DFT results

With DFT-PBE, we obtain for Nb1 O8 Ti3 in C2/m, no. 12 ((001) plane strained biaxially by +1.5%, remaining dimensions unchanged) a net magnetic moment μ of 0.06 μ_B/atom.